{"compound": "Pd₇BiTe₂", "space_group": "I4/mmm", "system": "(100) surface plane, 8.7 Å film", "method": "DFT-r2SCAN", "γ_surf [J/m2]": 0.46}